1. Li$_2$(BF$_4$)F (space group I4$_1$/amd): DFT (r2SCAN) calculated density 2.51 g/cc, ΔE vs. competing phases 25 meV/atom, crystal binding energy relative to isolated atoms 4.86 eV per atom
2. MgNi$_2$Sn (space group Fm-3m), compare: unasked: DFT (PBE) DFT-PBE energy gap E$_g$ 0.00 eV